First-principles data

crystal & space group & method & distance between the nearest gold and zinc atoms [Å] & distance between the nearest titanium and gallium atoms [Å] \\
\hline
TiAuZnGa & Pmmm & r2SCAN & 2.76 & 2.76 \\